| Formula | System | Theory | Remark | Ionisation energy (from the bulk band edge, mean of both faces) [eV] |
|---|---|---|---|---|
| free-standing (100) slab of polar orthorhombic (Pca21) HfO2 with 8 cation layers | c as the polar axis, 2 O removed from each side per 25 Å² cell, 2 F added for every O removed | one-shot HSE06 on r2SCAN+rVV10 orbitals and geometries | this method missed its lab check; the k-mesh can miss a band edge | 10.22 |